Simulation summary

Hf(OEt)4 adsorbed on W(110), with half a layer of O in threefold hollows (2×1) (coverage 0.59 per nm², intact) was studied in r2SCAN+rVV10, where its deformation energy of the substrate equals 0.93 eV, its adsorbate preparation energy equals 2.14 eV, its interaction energy (E_int) of the distorted fragments, adsorbate and surface equals -5.96 eV and its nonlocal dispersion contribution to the adsorption energy equals -1.22 eV.
A Ga atom (neighbours O at 1.85, 1.87, 1.89, 1.97 and 2.12 Å; nearest metal Ga at 3.00 Å; 4.21 Å from the defect) at an O vacancy holding one H (charge 0; as H on metal; the missing O was bonded to 2 Ga; nearest metals Ga at 1.2 Å, Ga at 2.2 Å, Ga at 3.2 Å, Ga at 3.5 Å and Ga at 3.5 Å) in am-Ga₂O₃ was studied in HSE06 on r2SCAN geometries (remark: not checked against measurements; a learned potential made the glass; this method's Ga and In couplings were 30 to 70% too small in two measured radicals; the isotropic part lacks core polarization; this form is never the stable one in HSE06), where its ⁶⁹Ga isotropic hyperfine coupling constant equals 21.4 MHz, its principal hyperfine parameter A_ii(⁶⁹Ga), smallest by absolute value equals 20.1 MHz, its ⁶⁹Ga hyperfine principal value (intermediate in magnitude) equals 20.6 MHz and its ⁶⁹Ga hyperfine tensor eigenvalue of greatest magnitude equals 23.4 MHz.
Within r2SCAN ΔSCF on HSE06 geometries, an O atom (bonded to 1 Ga at 1.96 Å, 2 Zn at 1.98 to 2.12 Å and 1 In at 2.09 Å; 2.9 Å from the defect's centre; 2.8 Å into the amorphous InGaZnO4 from the interface) at an O vacancy with added 2 F (charge 0; 2.0 Å into the amorphous InGaZnO4 from the interface) in a stack of SiO₂ on InGaZnO₄ (both amorphous, model 2) (remark: atoms' shifts narrowly missed their lab check; one small model of the interface) is found to have a defect-induced shift in the O 1s binding energy of the same atom of -0.41 eV.
Within r2SCAN+rVV10, a free-standing (101) film of 8 cation layers cut from tetragonal (P42/nmc) Hf0.5Zr0.5O2 (indexed on a 3.6 × 3.6 × 5.2 Å cell, Hf and Zr in alternate planes, with 4 H2O taken up on each face per 45 Å² cell) (remark: not checked against measurements; sensitive to the arrangement of H; the k-mesh can miss a band edge) is found to have an ionization energy averaged over both surfaces of 5.82 eV, an electron affinity χ (two-surface average) of 1.06 eV and a computed electronic band gap (counting any surface states) of 4.77 eV.
Ti segregant at the N-terminated Mo(110)/TiN(111) coincidence interface (substituting on the most open Mo site, one solute atom per 0.98 nm², matched at 14:13 surface cells, rotated by 0.8°, TiN strained by 0.2% and -2.7%) was studied in r2SCAN meta-GGA (remark: not checked against measurements; an idealized interface, with no sites tried inside the TiN), where its segregation energy relative to a substitutional site in bulk Mo (negative = favorable segregation) equals 0.11 eV.
Within r2SCAN+rVV10, Ni(111) slab, initially bare, with Cl surface coverage of 1.6 atoms per square nanometre (0.62 nm² cell) is found to have an avg. Bader charge of Cl(ads) (fcc hollow, bound to 3 Ni) of -0.52 e and a ⟨d(Cl–Ni)⟩ for added Cl with 3-fold Ni coordination in an fcc hollow of 2.306 Å.
Within rev-vdW-DF2//r2SCAN+rVV10, the reaction O-H* + Hf(NMe2)4 → O-Hf(NMe2)3* + HNMe2 (Hf(NMe2)4 = tetrakis(dimethylamido)hafnium) at a full inhibitor layer of aniline (bound by aniline + OH* → C6H6N* + H2O; 2.3 per nm²) on hydroxylated monoclinic ZrO2(-111), with 4.5 bridging OH per nm² (1.33 nm² cell) (remark: not checked against measurements; the top may be a constrained point on the way into the layer) is found to have an E_TS relative to the separated reactants of -0.50 eV and a transition-state destabilization by the inhibitor (positive if raised), inhibited minus uninhibited surface at their respective best sites of 1.38 eV.
Within r2SCAN on r2SCAN+rVV10 geometries, a Cl atom (in C10H9ClHf; bonded to Hf, and to 3 Mo of the surface) of reacted HfCp2Cl2 (split into C10H9ClHf (on Mo), H (on Mo) and Cl (on Mo)) on uncovered (110) face of molybdenum (coverage 0.89 per nm²) (remark: other products may be lower) is found to have an atoms-in-molecules (AIM) charge on Cl in the ground state of -0.70 e, a Bader atomic charge q(Cl) in the core-hole final state, hole charge counted of -0.15 e and a ΔN_Bader of the adsorbate (core-hole state minus ground state, overestimates charge transfer) of 0.61.
Within harmonic transition-state theory on r2SCAN+rVV10//rev-vdW-DF2, the elementary step PtCl* → Pt* + Cl* on the Si-terminated (011) facet of PtSi (indexed in the cell with b < a < c) (remark: the same calculation in rev-vdW-DF2 missed its lab check on barriers; an earlier saddle may be higher) is found to have a log10 of the rate constant of the forward reaction in s⁻¹ at 200 °C of 7.1, a log10 of the rate constant of the forward reaction in s⁻¹ at 300 °C of 7.9, a log10 of the rate constant of the forward reaction in s⁻¹ at 400 °C of 8.5 and a 300 °C reverse rate constant per site at unit coverages, log10(k/s⁻¹) of 4.9.
Within r2SCAN+rVV10, the reaction O-H* + MoCp2H2 → O-MoH(C5H5)2* + H2 (MoCp2H2 = bis(cyclopentadienyl)dihydridomolybdenum) on methylated amorphous SiO₂ with 2.8 × 10¹⁴ Si-CH₃/cm² and 1.4 × 10¹⁴ OH/cm² (SiOCH model) (1.45 nm² cell) (remark: one patch of a glass that a learned potential made; the slab may have a lower form) is found to have a H-H separation at the saddle point (bond formed in the reaction) of 0.79 Å, a d_TS(Mo–O) of the bond formed in the reaction of 2.80 Å, an O–H separation at the saddle point for the bond that breaks of 1.71 Å, a Mo–H separation at the saddle point for the bond that breaks of 2.30 Å and a lower bound on ν_imag of the transition state of 501 cm-1.
Within rev-vdW-DF2, cyclo[CH2CH2CH2CH2CHCH] adsorbed on Si/Ti-terminated C54-TiSi2(131) (axes a < b < c) is found to have a ZPE change on adsorption of 0.01 eV, a net atoms-in-molecules (AIM) charge of the adsorbate of -1.25 e, an adsorbate-induced work function change, one adsorbate per 1.11 nm² of -0.47 eV and a highest unscaled harmonic adsorbate frequency ω_max of 2963 cm-1.
Within LAK on r2SCAN geometries, an O atom (bonded to 2 Ga and 2 Zn; 2.54 Å from the defect) at interstitial H (charge -1; as H on metal; nearest metals Zn at 1.7 Å, Zn at 1.9 Å, Ga at 2.4 Å, Ga at 3.2 Å and Zn at 3.3 Å) in a-GaZnO (Ga:Zn = 1:1) (remark: such values missed their lab check; a learned potential made the glass; usually not the lowest form at this charge) is found to have an oxygen-17 quadrupolar coupling C_Q of 2.54 MHz.